Simulation summary

amorphous InGaZnO4, O atom (bonded to 2 In, 1 Ga and 1 Zn; 2.78 Å from the defect) at interstitial H (charge -1; as a hydroxyl; nearest metals Zn at 2.4 Å, Zn at 2.5 Å, Ga at 2.5 Å, Ga at 2.5 Å and In at 2.8 Å) | r2SCAN (remark: not checked against measurements; a learned potential made the glass; metals trap two of the electrons, and in HSE06 such forms are almost never as stable as charge +1; without the cell's charged background, about 0.2 eV higher per unit of positive charge; with the core hole its sign may differ) | initial-state oxygen 1s core-electron binding energy minus its mean value in the film without defects -0.16 eV | initial-state ΔBE(O 1s) vs. the same atom without the defect -0.33 eV